Hf4B3C (Pm-3m, no. 221) was studied in PBEsol, where its reflectivity R(λ = 589 nm) equals 51.97 %, its refractive index n (λ = 589 nm) equals 2.136, its refractive index n (λ = 193 nm) equals 2.065 and its imaginary refractive index (193 nm) equals 1.957.
WTa2Hf3N6 (P3m1, no. 156) (+1.5% uniaxial strain along [11-20]) was studied in r2SCAN, where its reflectivity R(λ = 589 nm) equals 40.69 %, its refractive index n (λ = 589 nm) equals 3.031, its imaginary refractive index (589 nm) equals 2.048, its refractive index n (λ = 193 nm) equals 2.543 and its imaginary refractive index (193 nm) equals 1.570.
RbSiO (I4/mmm) was studied in r2SCAN, where its reflectivity R(λ = 589 nm) equals 46.13 %, its refractive index n (λ = 589 nm) equals 2.291, its imaginary refractive index (589 nm) equals 2.486, its refractive index n (λ = 193 nm) equals 0.813 and its imaginary refractive index (193 nm) equals 0.675.
Within PBEsol, ordered Ag2Te0.5Se2.5 (I4/m, no. 87) is found to have a reflectivity R(λ = 589 nm) of 63.39 %, a refractive index n (λ = 589 nm) of 2.521, an imaginary refractive index (589 nm) of 3.892, a refractive index n (λ = 193 nm) of 1.091 and an imaginary refractive index (193 nm) of 1.606.
Within MVS, Ti4N5 (I4/m, no. 87) (+5.4% shear strain between [110] and [001]) is found to have a reflectivity R(λ = 589 nm) of 38.80 %, a refractive index n (λ = 589 nm) of 3.589, an imaginary refractive index (589 nm) of 1.550, a refractive index n (λ = 193 nm) of 2.163 and an imaginary refractive index (193 nm) of 1.924.
Within r2SCAN, NiAg8 (I4/mmm) (+2.25% shear strain between [001] and [100]) is found to have a reflectivity R(λ = 589 nm) of 83.30 %, a refractive index n (λ = 589 nm) of 0.920, an imaginary refractive index (589 nm) of 4.283, a refractive index n (λ = 193 nm) of 0.967 and an imaginary refractive index (193 nm) of 1.415.
Cr2V (P21/m, no. 11) was studied in PBEsol, where its reflectivity R(λ = 589 nm) equals 62.75 %, its refractive index n (λ = 589 nm) equals 4.053, its imaginary refractive index (589 nm) equals 4.241, its refractive index n (λ = 193 nm) equals 0.749 and its imaginary refractive index (193 nm) equals 2.402.
WZr2Si2 (P4/mbm, no. 127) (+0.8% biaxial strain in the (001) plane) was studied in PBEsol, where its reflectivity R(λ = 589 nm) equals 49.97 %, its refractive index n (λ = 589 nm) equals 3.528, its imaginary refractive index (589 nm) equals 2.776, its refractive index n (λ = 193 nm) equals 2.377 and its imaginary refractive index (193 nm) equals 2.451.
discandium carbide (P-3m1, no. 164) (at 16 GPa) was studied in r2SCAN, where its reflectivity R(λ = 589 nm) equals 37.54 %, its refractive index n (λ = 589 nm) equals 2.942, its refractive index n (λ = 193 nm) equals 1.653 and its imaginary refractive index (193 nm) equals 1.452.
Zr4GeCdC2 (P-6m2, no. 187) was studied in r2SCAN, where its reflectivity R(λ = 589 nm) equals 53.22 %, its refractive index n (λ = 589 nm) equals 2.637, its imaginary refractive index (589 nm) equals 3.053, its refractive index n (λ = 193 nm) equals 1.970 and its imaginary refractive index (193 nm) equals 2.178.
Within PBEsol, B2 PtTi (Pm-3m, no. 221) (remark: doubtful: two programs disagree under PBEsol) is found to have a reflectivity R(λ = 589 nm) of 34.94 %, a refractive index n (λ = 589 nm) of 1.772, a refractive index n (λ = 193 nm) of 1.972 and an imaginary refractive index (193 nm) of 2.055.
Co2MnGe (Fm-3m, no. 225) (+1.6% biaxial strain in the (001) plane, other dimensions held) was studied in PBEsol, where its reflectivity R(λ = 589 nm) equals 58.86 %, its refractive index n (λ = 589 nm) equals 4.364, its imaginary refractive index (589 nm) equals 3.695, its refractive index n (λ = 193 nm) equals 2.143 and its imaginary refractive index (193 nm) equals 1.982.
ZnHgSi2O6 (P3m1, no. 156) was studied in PBEsol, where its reflectivity R(λ = 589 nm) equals 17.20 %, its refractive index n (λ = 589 nm) equals 2.381, its imaginary refractive index (589 nm) equals 0.269, its refractive index n (λ = 193 nm) equals 1.889 and its imaginary refractive index (193 nm) equals 0.800.
SnMgS2 (P4/nmm, no. 129) was studied in N12-SX, where its reflectivity R(λ = 589 nm) equals 35.38 %, its refractive index n (λ = 589 nm) equals 3.914, its refractive index n (λ = 193 nm) equals 2.322 and its imaginary refractive index (193 nm) equals 1.714.
Within PBEsol, AlB3N3P (Amm2, no. 38) (remark: doubtful) is found to have a reflectivity R(λ = 589 nm) of 26.98 %, a refractive index n (λ = 589 nm) of 2.943 and an imaginary refractive index (589 nm) of 0.758.
MnSnNi6 (P4/mmm) was studied in SOGGA, where its reflectivity R(λ = 589 nm) equals 65.55 %, its refractive index n (λ = 589 nm) equals 2.715, its imaginary refractive index (589 nm) equals 4.209, its refractive index n (λ = 193 nm) equals 1.341 and its imaginary refractive index (193 nm) equals 1.980.
CoPt2Ni3Si6 (P4mm) (+0.5% uniaxial strain along [110]) was studied in r2SCAN, where its reflectivity R(λ = 589 nm) equals 51.13 %, its refractive index n (λ = 589 nm) equals 3.463, its imaginary refractive index (589 nm) equals 2.903, its refractive index n (λ = 193 nm) equals 2.014 and its imaginary refractive index (193 nm) equals 2.481.
TiCaN2 (I41/amd, no. 141) was studied in PBEsol, where its reflectivity R(λ = 589 nm) equals 40.61 %, its refractive index n (λ = 589 nm) equals 3.953, its imaginary refractive index (589 nm) equals 1.446, its refractive index n (λ = 193 nm) equals 1.595 and its imaginary refractive index (193 nm) equals 1.483.
Mg2Ba2SiGe (Pmc21, no. 26) was studied in r2SCAN, where its reflectivity R(λ = 589 nm) equals 47.66 %, its refractive index n (λ = 589 nm) equals 4.024, its imaginary refractive index (589 nm) equals 2.348, its refractive index n (λ = 193 nm) equals 0.714 and its imaginary refractive index (193 nm) equals 1.743.
Within r2SCAN+D3(BJ), Ta3SBr7 (Cm, no. 8) (-1.5% uniaxial strain along [010]) is found to have a reflectivity R(λ = 589 nm) of 23.30 %, a refractive index n (λ = 589 nm) of 2.863, an imaginary refractive index (589 nm) of 0.086, a refractive index n (λ = 193 nm) of 2.555 and an imaginary refractive index (193 nm) of 1.166.
AlBiO3 (R3m, no. 160) was studied in HSE06+BSE, where its reflectivity R(λ = 589 nm) equals 17.40 % and its refractive index n (λ = 589 nm) equals 2.432.
Within PBEsol, SnAg3Pt4 (I4/mmm, no. 139) is found to have a reflectivity R(λ = 589 nm) of 57.30 %, a refractive index n (λ = 589 nm) of 2.571, an imaginary refractive index (589 nm) of 3.366 and an imaginary refractive index (193 nm) of 1.698.
Zn5Cd (Cmmm, no. 65) was studied in PBEsol, where its reflectivity R(λ = 589 nm) equals 92.75 %, its refractive index n (λ = 589 nm) equals 0.572, its imaginary refractive index (589 nm) equals 5.391, its refractive index n (λ = 193 nm) equals 0.143 and its imaginary refractive index (193 nm) equals 1.823.
Au3LiNa2C6 (R32, no. 155) was studied in r2SCAN (remark: doubtful: two programs disagree under PBEsol), where its reflectivity R(λ = 589 nm) equals 18.71 % and its imaginary refractive index (589 nm) equals 0.008.